Simulation summary

compound & case & theory & remark & result \\
\hline
B at the fcc Rh Σ7 (321)[-111] symmetric tilt GB & one solute atom per 0.81 nm² & DFT (r2SCAN) & not checked against measurements; the host has moments that may be an artifact & ΔE_seg,FS of an interstitial solute from bulk Rh, no solute repositioning after cleavage (negative if bound) -0.78 eV \\
B at the Rh/TiN coincidence phase boundary with (111) planes facing each other and N-terminated TiN & one solute atom per 1.00 nm², matched at 16:13 surface cells, rotated by 13.9°, TiN strained by -0.4% and -0.4% & DFT (r2SCAN) & not checked against measurements; an idealized interface, with no sites tried inside the TiN; the host has moments that may be an artifact & free-surface segregation energy (interstitial, bulk Rh reference, solute on the TiN fracture face, negative = binding) -1.59 eV \\